Calculated properties

monoclinic Sn3Cd3Se4Te2 (space group No. 12) was studied in DFT-r2SCAN, where its theoretical energy band gap equals 0.00 eV.